{"formula": "Si(001) 2×1 surface without co-adsorbates", "case": "reaction PH2* → PH* + H* (decomposition of an adsorbed fragment; the group's H moves to a surface Si atom that is two bonds from its site, and its P atom bonds to a surface Si atom that is two bonds from its site) at the two atoms of one dimer (Si-PH2 and Si-H), lateral cell area of 2.36 nm²", "xc": "rev-vdW-DF2//r2SCAN+rVV10", "remark": "not checked against measurements; a bare dimer is flat rather than buckled in some state; its electronic state is in doubt", "reaction energy, E(products) − E(reactants) [eV]": -0.11}
{"formula": "reaction AlCpCl2* → AlCl2* + (Cp)* on Al-terminated RuAl(100)", "xc": "rev-vdW-DF2", "remark": "this method puts whole depositions too far uphill", "ΔE_rxn (species adsorbed separately) [eV]": 0.43}
{"formula": "a-InGaZnO4 surface, OH coverage 6.9 nm⁻²", "case": "reaction O-H* + O-SiH2(NHtBu)* → (O)2SiH2* + tBuNH2 (later ligand exchange; following O-H* + SiH2(NHtBu)2 → O-SiH2(NHtBu)* + tBuNH2; the grafted Si is bonded to one O of the surface), lateral cell area of 1.16 nm²", "xc": "rev-vdW-DF2//r2SCAN+rVV10", "remark": "not checked against measurements; one patch of a glass that a learned potential made", "reaction energy to separated products at the most favorable site found [eV]": 0.28}
{"formula": "CH3NH* → CH3N* + H* on Ir(111)", "xc": "optB88-vdW//rev-vdW-DF2", "remark": "not checked against measurements", "ΔE_rxn (species adsorbed separately) [eV]": -0.43}
{"formula": "amorphous HfO2 with 6.7 OH per nm²", "case": "reaction O-[C5H13O2Si]* + MoO2Cl2 → O-MoOCl2(O[C5H13O2Si])* at a full inhibitor layer of trimethoxy(propyl)silane (bound by Si(nPr)(OMe)3 + H* → SiC5H13O2* + CH4O; 2.5 per nm²), 1.19 nm² cell", "xc": "HSE06-D3(BJ)//r2SCAN+rVV10", "remark": "not checked against measurements; one patch of a glass that a learned potential made", "reaction energy to the adsorbed products, relative to the separated reactants [eV]": -0.40}
{"formula": "amorphous TiO2 with 4.1×10¹⁴ OH/cm²", "case": "reaction O-H* + Hf(NMe2)4 → O-Hf(NMe2)3* + HNMe2 (Hf(NMe2)4 = tetrakis(dimethylamido)hafnium) at a full inhibitor layer of pyridine (bound by pyridine + H* → C5H6N*; 1.4 per nm²), slab cell with a surface area of 1.46 nm²", "xc": "HSE06-D3(BJ)//r2SCAN+rVV10", "remark": "not checked against measurements; includes a rearrangement of the surface; one patch of a glass that a learned potential made; the reference layer relaxed to a lower form", "reaction energy to the adsorbed products, relative to the separated reactants [eV]": -2.41, "overall reaction energy, separated reactants to separated products [eV]": -1.64}
{"formula": "amorphous SiO2 with 4.1 OH per nm²", "case": "reaction [C4H7O2]* + Ru(EtCp)2 → EtCp* + [C4H7O2]Ru(EtCp) (Ru(EtCp)2 = bis(ethylcyclopentadienyl)ruthenium) at a full inhibitor layer of butanoic acid (bound by nPrCOOH + OH* → C4H7O2* + H2O; 3.4 per nm²), 1.45 nm² cell", "xc": "optB88-vdW//r2SCAN+rVV10", "remark": "not checked against measurements; one patch of a glass that a learned potential made; the by-product is still bonded; the slab has a lower form", "reaction energy ΔE_r from isolated reactants to the intermediate before by-product release [eV]": 1.72}
{"formula": "the reaction WH2(cyclo[CCHCHCHCH])(Cp)* → WH2(Cp)* + cyclo[CCHCHCHCH]* on W(110)", "xc": "rev-vdW-DF2", "remark": "this method puts whole depositions too far uphill", "ΔE_rxn (species adsorbed separately) [eV]": 0.23}
{"formula": "CHCHCHO* → CCHCHO* + H* on Cu(111)", "xc": "RPBE//rev-vdW-DF2", "remark": "not checked against measurements", "ΔE_rxn (species adsorbed separately) [eV]": 0.38}
{"formula": "bare TiN(100)", "case": "reaction Ru(dmbd)(CO)3 → Ru(dmbd)(CO)2* + CO* (Ru(dmbd)(CO)3 = tricarbonyl(2,3-dimethylbutadiene)ruthenium), 1.16 nm² cell", "xc": "optB88-vdW//r2SCAN+rVV10", "remark": "not checked against measurements", "reaction energy from the separated reactants to the adsorbed products, with the surface annealed [eV]": -1.31}
{"formula": "cyclo[CH2CH2CH2CH2CH]* → cyclo[CH2CH2CH2CHCH]* + H* on Si-terminated IrSi(011) (b < a < c)", "xc": "rev-vdW-DF2", "remark": "not checked against measurements", "ΔE_rxn (species adsorbed separately) [eV]": 0.35}
{"formula": "formation of surface-bound Al(N(CH3)2)F and N(CH3)2 species from adsorbed Al(N(CH3)2)2F on the (110) face of RhAl terminated by aluminum and rhodium", "xc": "r2SCAN+rVV10//rev-vdW-DF2", "remark": "this method puts whole depositions too far uphill", "ΔE_rxn (species adsorbed separately) [eV]": 0.15}
{"formula": "the reaction Si2H6* → SiH3SiH2* + H* on Si-terminated ZrSi2(021) (axes c < a < b)", "xc": "rev-vdW-DF2", "remark": "not checked against measurements; a pose with a barely broken bond is lower", "ΔE_rxn (species adsorbed separately) [eV]": -1.40}
{"formula": "organosilicate glass (SiCOH) with one methyl group to each Si (modelled as Si22C22O33H66)", "case": "reaction Si-CH3 + H2O → Si-OH + CH4 of one molecule with one Si-CH3 bond, at one 1.83 Å bond picked for a low product, with the attacked Si bonded to 3 O and 1 C, and the leaving C to 3 H and 1 Si at angles of 108°, 111° and 113° to the bond", "xc": "r2SCAN on r2SCAN+rVV10 geometries", "remark": "the same calculation in r2SCAN+rVV10 missed its lab check on reaction energies; the glass is a bond-switching model", "E(reacted glass) + E(gas-phase by-product) − E(pristine glass) − E(gas-phase reactant) [eV]": -1.49}
{"formula": "the reaction Mo(NH2)Br4* → MoBr4* + NH2* on Mo/N-terminated β-Mo2N(001)", "xc": "RPBE//rev-vdW-DF2", "remark": "this method puts whole depositions too far uphill", "ΔE_rxn (species adsorbed separately) [eV]": -0.23}
{"formula": "CH3C(CH)CC(CH2)CH3* → CH3C(CH)CC(CH)CH3* + H* on Ru(10-11)", "xc": "optB88-vdW//rev-vdW-DF2", "remark": "not checked against measurements", "ΔE_rxn (species adsorbed separately) [eV]": -0.37}
{"formula": "step H2O* + I* → HI* + OH* on CoSi2(111) with Si termination", "xc": "rev-vdW-DF2", "remark": "not checked against measurements", "ΔE_rxn (species adsorbed separately) [eV]": 0.74}
{"formula": "dissociation of adsorbed Al(CH3)3Cl into Al(CH3)3* and Cl* on Al-terminated θ-CuAl2(001)", "xc": "optB88-vdW//rev-vdW-DF2", "remark": "this method puts whole depositions too far uphill", "ΔE_rxn (species adsorbed separately) [eV]": -0.13}
{"formula": "CH3CH(O)CH2NCH* dissociation to CH3CH(O)CH2NC* + H* on Ni-terminated δ-Ni2Si(100) (cell axes ordered b < a < c)", "xc": "RPBE//rev-vdW-DF2", "remark": "not checked against measurements", "ΔE_rxn (species adsorbed separately) [eV]": 0.22}
{"formula": "LaAlO3 in the amorphous state", "case": "reaction La-O + H2O → La-OH + H-O of one molecule with one La-O bond, attack at La 6-fold coordinated by O, leaving O 3-fold coordinated by La at 118° and 127° to the reacting bond, one 2.22 Å bond chosen for low TS and product energies", "xc": "PBE0-D3(BJ) on r2SCAN+rVV10 geometries", "remark": "the same calculation in r2SCAN+rVV10 missed its lab check on reaction energies; a learned potential made the glass; other bonds change too; the search is unsure in glasses with a metal; the molecule falls apart with no barrier; the attacked bond doesn't fully break", "ΔE_rxn (vs. free molecule + empty glass, negative = favourable) [eV]": -1.89}
{"formula": "hydroxylated monoclinic ZrO2(-111) with 4.5 bridging OH nm⁻²", "case": "reaction C4H12NOSi* + H2O → C4H13NOSi + OH* at a full inhibitor layer of bis(dimethylamino)dimethylsilane (bound by SiMe2(NMe2)2 + H* → SiC4H12N* + C2H7N; 2.3 per nm²), slab cell with a surface area of 1.33 nm²", "xc": "optB88-vdW//r2SCAN+rVV10", "remark": "r2SCAN+rVV10 missed its lab check on layers' densities and losses", "reaction energy to the adsorbed products, relative to the separated reactants [eV]": -0.26, "overall reaction energy, separated reactants to separated products [eV]": 1.27, "desorption energy E_des of the gas-phase product [eV]": 1.53}
{"formula": "otherwise H-passivated Si(001)-2×1 surface with non-rebonded SB steps", "case": "reaction Cl* + H* → HCl(g) (recombinative desorption) at two neighbouring atoms of a step's edge (Si-Cl and Ge-H), lateral cell area of 4.73 nm²", "xc": "r2SCAN+rVV10", "remark": "not checked against measurements; a state with two lone dangling bonds may have a lower, spin-polarized form; its electronic state is in doubt", "reaction energy to the separated products [eV]": 2.84}
{"formula": "elementary step *Al(acac)I → *Al(acac) + *I on the Al/Ir termination of IrAl(110)", "case": "acac: acetylacetonate", "xc": "optB88-vdW//rev-vdW-DF2", "remark": "this method puts whole depositions too far uphill", "ΔE_rxn (species adsorbed separately) [eV]": -0.24}
{"formula": "the reaction CHCHC(CHC)CHC* → CCHCCHC* + C2H2* on Ni(111)", "xc": "r2SCAN+rVV10//rev-vdW-DF2", "remark": "not checked against measurements", "ΔE_rxn (species adsorbed separately) [eV]": 0.04}
{"formula": "reaction TiF* → Ti* + F* on Si-terminated C54-TiSi2(111)", "xc": "RPBE//rev-vdW-DF2", "remark": "this method puts whole depositions too far uphill", "ΔE_rxn (species adsorbed separately) [eV]": 1.00}
{"formula": "CH3CHC(O)CHCHCHCH* + O* → CH3CHC(O)CHCHCHC* + OH* step on the (111) surface of Rh", "xc": "RPBE//rev-vdW-DF2", "remark": "not checked against measurements", "ΔE_rxn (species adsorbed separately) [eV]": 0.20}
{"formula": "Ge(100)-(2×1):H with one H per dimer atom", "case": "reaction Ge-H* + GeCl4 → Ge-Cl* + GeHCl3, slab cell with a surface area of 1.28 nm²", "xc": "rev-vdW-DF2//r2SCAN+rVV10", "remark": "not checked against measurements", "reaction energy to the adsorbed products, relative to the separated reactants [eV]": -0.61, "overall reaction energy, separated reactants to separated products [eV]": -0.31, "desorption energy E_des of the gas-phase product [eV]": 0.30}
{"formula": "hydroxylated rutile SnO2(110), with 4.7 terminal OH and 4.7 bridging OH per nm²", "case": "reaction SiMe3(NMe2) → SiC5H15N(H)* (in which the surface's O-H bond parts, with what it took from the surface in brackets; SiMe3(NMe2) = (dimethylamino)trimethylsilane), slab cell with a surface area of 1.29 nm²", "xc": "ωB97M-V//r2SCAN+rVV10", "remark": "not checked against measurements; sensitive to the slab's thickness", "reaction energy to the adsorbed products, relative to the separated reactants [eV]": -1.02}
{"formula": "step TaHF4* + H* → TaF4* + H2* on Al3Ta(110) with Al termination", "xc": "rev-vdW-DF2", "remark": "this method puts whole depositions too far uphill", "ΔE_rxn (species adsorbed separately) [eV]": 0.12}
{"formula": "the reaction iPr-amd* → CH3CH(CH2)NC(CH3)NCH(CH3)CH3* + H* on Al/Ni-terminated NiAl(110)", "case": "iPr-amd: N,N'-diisopropylacetamidinate", "xc": "rev-vdW-DF2", "remark": "not checked against measurements", "ΔE_rxn (species adsorbed separately) [eV]": 0.41}
{"formula": "CH2CH* → C2H2* + H* on Co/Si-terminated CoSi(100)", "xc": "RPBE//rev-vdW-DF2", "remark": "not checked against measurements", "ΔE_rxn (species adsorbed separately) [eV]": 0.97}
{"formula": "Al(111) with 0.9×10¹⁴ Cl/cm² on its terrace", "case": "etch step *AlCl + *Cl → AlCl2(g) (the Al is an adatom, and takes Cl from the terrace), A = 1.10 nm² per surface cell", "xc": "RPBE//r2SCAN+rVV10", "remark": "not checked against measurements; the open-shell product is less sure", "reaction energy to the separated products [eV]": 1.33, "desorption energy of the product molecule [eV]": 1.59}